Calculated properties

r²SCAN predicts that hexagonal SnAl3In2Ba5 [No. 187] has a heat of formation of -0.53 eV atom⁻¹.

r²SCAN+U gives triclinic Co2SrSbF8 [No. 2] a heat of formation of -2.53 eV atom⁻¹.

r²SCAN+rVV10 gives monoclinic TcRb2CsCl8 [No. 10] a heat of formation of -1.67 eV atom⁻¹.

r²SCAN+rVV10 gives monoclinic Cd2PbK2Te4 [No. 12] a heat of formation of -0.79 eV atom⁻¹.

r²SCAN gives hexagonal Fe3Ti3Ge2Si [No. 189] a heat of formation of -0.57 eV atom⁻¹.

r²SCAN predicts that tetragonal RuMnGe4 [No. 140] has a heat of formation of -0.13 eV atom⁻¹.

r²SCAN+U+rVV10 gives trigonal NpCu2Cs3Br9 [No. 164] a heat of formation of -1.54 eV atom⁻¹.

r²SCAN+U gives triclinic Sr2CoCmO6 [No. 2] a heat of formation of -2.51 eV atom⁻¹.